HSE06 hybrid DFT run on rhombohedral BaPtCl6 [R-3] finished: theoretical least direct gap = 3.26 eV
r2SCAN meta-GGA run on NaAuS2 [P-421m] finished: net magnetic moment = 0.0 μB per atom
r2SCAN+U run on cubic Rb2GaCrCl6 [Fm-3m] finished: formation energy = -1.6 eV per atom
r2SCAN+rVV10 run on tetragonal HgB2S4 [I-4] finished: net magnetic moment = 0.0 μB per atom
HSE06 hybrid DFT run on tetragonal TlTcO4 [I4_1/amd] finished: theoretical band gap = 3.3 eV
DFT (PBE) run on SrFeH8 [P21/m] finished: formation energy = -0.2 eV per atom
r2SCAN meta-GGA run on MgMn4BeAs4 [I-42m] finished: formation energy = -0.4 eV per atom
r2SCAN+rVV10 run on Cs7Co5I21 [F-43m] (remark: the magnetic order is undecided) finished: net magnetic moment = 0.1 μB per atom
r2SCAN meta-GGA run on monoclinic Mn2VO4 [C2/c] finished: density = 4.85 g/cm³, energy above competing phases = 5 meV/atom, cohesive energy = 5.49 eV/atom
r2SCANh run on tetragonal AgCuB2S4 [I-4] finished: formation energy = -0.4 eV per atom
HSE06+D3 run on rhombohedral K2LaBiTe4 [R-3m] finished: theoretical least direct gap = 1.78 eV, density = 5.50 g/cm³
r2SCAN meta-GGA run on rhombohedral BaPb2V2O8 [R-3m] finished: volume = 15 Å³ per atom